First-principles data

r2SCAN meta-GGA gives La4CmN5 (space group I4) a mean atomic volume of 18.3 Å^3/atom.
r2SCAN meta-GGA gives Ac2MgMnS5 (actinium magnesium manganese sulfide) (space group Cmc2_1, no. 36) a mean atomic volume of 23.2 Å^3/atom.
r2SCAN meta-GGA predicts that SrIrInSn (space group R3m) has a mean atomic volume of 26.1 Å^3/atom.
r2SCAN meta-GGA gives Ca2PtAl4Ge2 (calcium platinum aluminum germanide) (space group I4/mmm, no. 139) a mean atomic volume of 19.9 Å^3/atom.